Computed values

pristine Co(0001), ordered monolayer of the thiol C12H26S (R-SH → RS* + ½ H2, R = dodecyl) by BEEF-vdW on rev-vdW-DF2 geometries (remark: this kind of calculation missed its lab check) -> packing density with the lowest energy per molecule (out of 3.81, 4.76 and 5.44) 5.44 molecules/nm²
bare GaN(10-10), ordered monolayer of the phosphonic acid C12H24F3O3P (R-PO(OH)2 → RPO3H* + H*, R = 12,12,12-trifluorododecyl, H* on a surface anion) by BEEF-vdW on rev-vdW-DF2 geometries (remark: not checked against measurements; a small difference, which magnifies errors; at one density or more, protons moved, so the layer isn't quite the equation's product) -> reaction energy per added molecule (on going from 2.43 to 3.04 per nm², negative if favourable) -5.9 eV, reaction energy per added molecule (on going from 3.04 to 4.06 per nm², negative if favourable) -1.8 eV
outward diffusion of N at the ferromagnetic Ni(111) surface, the most weakly bound atom of an adsorbed layer of 4.2 N atoms/nm² (2 per cell), with the others left on the surface, from its most stable site up to 2.15 Å deep to that on the surface by RPBE + harmonic transition-state theory on rescaled rev-vdW-DF2 geometries and vibrations (remark: not checked against measurements; the saddle leads to a state with another adatom moved) -> log10 of the rate constant in s⁻¹ (200 °C) 7.9, log10 of the rate constant in s⁻¹ (300 °C) 8.9, log10 of the rate constant in s⁻¹ (400 °C) 9.5
a C vacancy near the interface of Al2O3 on 4H-SiC(0001), 4.0 Å into the 4H-SiC from interface 1, the Si face, (0001), of 4H-SiC against Al2O3, at a site bonded to 4 Si by HSE06 (remark: one site in one model; this method missed its lab check) -> isotropic Si-29 hyperfine coupling of the atom with the most spin (charge state -1) -363.5 MHz
wet-chemical oxidation of the Si-H bond in a SiH(SiH3)2-H cluster representing silicon by aqueous HO2⁻, stepwise oxidative pathway, 1 M etchant, 2 added explicit waters by DLPNO-CCSD(T)/CBS//B3LYP-D4 plus ωB97M-V/SMD solvation (remark: this method missed its lab check; the change with temperature is unreliable) -> log10 of the Eyring rate per bond in s⁻¹ (80 °C, 1 mol/L of etchant) 0.5
initially bare cubic TaN(100), after adsorbing 15.6 F per nm², removal of one surface atom as NF3(g), 0.77 nm² cell by RPBE//r2SCAN+rVV10 (remark: not checked against measurements; a rebuilt layer, which a real surface needn't reach; an upper bound; its electronic state is in doubt; r2SCAN+rVV10's magnetism here may be an artefact; the slab may be too thin; the starting surface has a lower form) -> removal energy (at the easiest site found, with any ligands taken from the surface) 13.77 eV
reaction [Ce(C2H5NO2)(OH)(H2O)5]³⁺ ⇌ [CeO(C2H5NO2)(H2O)5]²⁺ + H⁺ in aqueous solution, ligand, in any protonation state: glycinate by LC-ωPBE-D3(BJ)/SMD//B3LYP-D4 with no outer waters and a literature proton hydration energy (remark: the same calculation in ωB97M-V/SMD missed its lab check; the method's mean absolute error on like measurements is 4.1 log units) -> pKa at 25 °C -3.8
reaction WBr* → W* + Br* on Si-terminated tetragonal WSi2(112) precovered with 14.5 Si per nm², slab cell with a surface area of 1.24 nm² by r2SCAN+rVV10//rev-vdW-DF2 (remark: the same calculation in rev-vdW-DF2 missed its lab check on clean surfaces' barriers; an adsorbed state may be short-lived; the barrier may be too high, as the path starts above the reactants' lowest state; the search may have missed a lower arrangement of the layer) -> reverse activation barrier from the separately adsorbed products 0.85 eV